First-principles data

HSE06 predicts that FeBe₃ [P4/mmm, No. 123] (-0.8% uniaxial strain along [110]) (remark: not the ground state; doubtful: it relaxed to a cell whose proportions differ from the given one's by over 8%) has a net magnetic moment μ of 0.00 μ_B/atom. GGA-PBEsol predicts that Co3PtAl4 [R3] has a net magnetic moment μ of 0.09 μ_B/atom. r²SCAN predicts that Ru₂Cu₂Co [Immm, No. 71] has a net magnetic moment μ of 0.96 μ_B/atom. r²SCAN gives LiRuF₆ [P312, No. 149] (+1% biaxial strain in the (11-20) plane) a net magnetic moment μ of 0.38 μ_B/atom. PBEsol+SOC predicts that NaFeO3 [R-3] has a net magnetic moment μ of 0.00 μ_B/atom. TASK predicts that CaCo2O6 [P-31m] (on the lattice of CaIr2O6) has a net magnetic moment μ of 0.44 μ_B/atom. PBEsol+SOC predicts that VPbO₂ [R3̄m, No. 166] (-2% uniaxial strain along [11-20]) has a net magnetic moment μ of 0.44 μ_B/atom. r2SCAN+rVV10 gives FeCu₂Ga₄ [I4/mmm, No. 139] (on the lattice of FeCu2Al4) (remark: doubtful: the cells may be in different spin or electronic states, so their differences needn't come from the stated change) a net magnetic moment μ of 0.24 μ_B/atom. HSE12 predicts that OsAlCl₆ [R3̄m, No. 166] (on the lattice of OsTlCl6) has a net magnetic moment μ of 0.12 μ_B/atom. AM05+SOC gives CoAu₃ [R3̄m, No. 166] a net magnetic moment μ of 0.46 μ_B/atom. GGA-PBEsol predicts that Nb3CrC4 [Pm-3m] (-1% biaxial strain in the (001) plane) has a net magnetic moment μ of 0.25 μ_B/atom. LDA gives ScPtNi2 [P4/mmm] (at 10 GPa) a net magnetic moment μ of 0.02 μ_B/atom.